DFT results

ZnHg2PbS4 (space group R3m)
functional: r²SCAN+rVV10
volume: 25.7 Å³ per atom

Al3In4Sb4As3 (space group R3m)
functional: DFT-LDA
volume: 28.7 Å³ per atom

Al2RhRu2Nb (space group P2/m)
functional: MS-PBEl
volume: 14.2 Å³ per atom

ZrBaN2 (space group P4/nmm)
functional: r2SCAN meta-GGA
volume: 18.3 Å³ per atom

Cd2WMoN4 (space group P-6m2)
functional: DFT (PBEsol)
volume: 11.2 Å³ per atom

Sc2WN4 (space group Fddd)
functional: r²SCAN+D3(BJ)
volume: 12.8 Å³ per atom

Al5AsSb4 (space group Cm)
functional: HISS+SOC
volume: 27.6 Å³ per atom

W3Nb (space group Immm)
functional: DFT-LDA
volume: 15.7 Å³ per atom